RPBE//rev-vdW-DF2 predicts that IrO(chd) adsorbed on Ir(111) (chd: 1,3-cyclohexadiene) (remark: the same calculation in rev-vdW-DF2 missed its lab check) has a formation energy w.r.t. Ir(s) + CH4(g) + H2O(g) + H2(g) of 8.45 eV.
HSE06 (relaxed in HSE06) gives fluorine substituting for oxygen in amorphous InGaZnO4 (on O site, pre-defect bond distances 1.91 Å to Ga and 2.14/2.26/2.33 Å to In, EC − EF = 0, w.r.t. ½F2 and ½O2) (remark: a learned potential made the glass; not checked against measurements; one site in one model) a formation energy in charge state +1 of -0.87 eV and a formation energy in charge state -1 of 1.33 eV.
RPBE//rev-vdW-DF2 predicts that ZnI adsorbed on Mo(110) (remark: the same calculation in rev-vdW-DF2 missed its lab check; a bond is so stretched that an adsorbate may be little more than its pieces) has a formation energy E_f with respect to solid zinc and gaseous HI and H2 of -2.22 eV.
rev-vdW-DF2 predicts that cyclo[C(C(C)(CH3))CHCHC(CH3)CHCH] adsorbed on Ru(0001) (remark: this method missed its lab check) has a formation energy referenced to gas-phase CH4 and H2 of 6.76 eV.
rev-vdW-DF2 predicts that Rh(acac)2 adsorbed on Rh(111) precovered with 23.5 B per nm² (1.57 nm² cell, acac: acetylacetonate) (remark: this method missed its lab check on clean surfaces; the surface itself rearranges; the layer rearranges into a higher form than its reference, and a lower one may exist; the layer has a lower arrangement that the search missed; the search may have missed a lower arrangement of the layer) has a formation energy w.r.t. Rh(s) + CH4(g) + H2O(g) + H2(g) of 7.23 eV.
RPBE//rev-vdW-DF2 gives SiFI2 adsorbed on Si-terminated tetragonal MoSi2(112) (remark: the same calculation in rev-vdW-DF2 missed its lab check) an E_form using HF, SiH4, HI and H2 gases as references of -2.69 eV.
optB88-vdW//rev-vdW-DF2 gives the SiI2N(C(CH3)(NCH(CH3)2))(CH(CH3)2) adsorbate on CoSi2(111) with silicon termination (remark: the same calculation in rev-vdW-DF2 missed its lab check) an E_f vs. CH4(g), NH3(g), SiH4(g), HI(g) and H2(g) of 2.67 eV.
r²SCAN+rVV10//rev-vdW-DF2 predicts that SiIN(C(CH3)(NCH3))(CH3) adsorbed on Si-terminated IrSi(011) (axes b < a < c) (remark: the same calculation in rev-vdW-DF2 missed its lab check) has an E_f vs. CH4(g), NH3(g), SiH4(g), HI(g) and H2(g) of 0.20 eV.